fluorinated β-Ga2O3(010), with 11.6 F per nm², ligand transfer F* + Al(CH3)3 → CH3* + AlF(CH3)2, which hands CH3 to a top Ga atom (originally bonded to 3 F and 2 O; already with 1 CH3 in place of as many F), 1.37 nm² cell; r²SCAN+rVV10 (remark: the surface is metastable, as it has a lower form); new carbon–gallium bond length in the product: 1.93 Å
clean (10-10) surface of GaN, reaction C3H8(g) → CH(CH3)2* + H* (dissociative adsorption; CH(CH3)2 goes to the Ga atom and H to the N atom) at two bonded surface atoms (bare Ga and bare N), A = 1.32 nm² per surface cell; r²SCAN+rVV10; interatomic distance of the newly created C-Ga bond in the reaction product: 1.98 Å; interatomic distance of the newly created H-N bond in the reaction product: 1.02 Å
(01-12) GaF3 at the fivefold site, ligand transfer F* + AlCl(CH3)2 → CH3* + AlFCl(CH3), which hands CH3 to a top Ga atom (originally bonded to 5 F), surface area of 2.01 nm² per cell; r²SCAN+rVV10; new carbon–gallium bond length in the product: 1.94 Å